Calculated properties

When the ZrAg2 (100) surface [I4/mmm] (d_slab = 3.5 Å) is calculated with DFT (LDA), the density of states within about 0.2 eV of the Fermi energy is 0.722 states/eV per atom.